First-principles data

* Ca3Pd2In3Ge in P-62m: DFT-r2SCAN bare Drude plasma energy 3.59 eV, minimum unscreened plasma energy over polarizations 3.51 eV, lowest plasmon energy 11.54 eV, solar absorptivity of the opaque material 40 %, luminous transmittance T_lum for a 10 nm thin film 20 %, spectral width of the hyperbolic regime 0.00 eV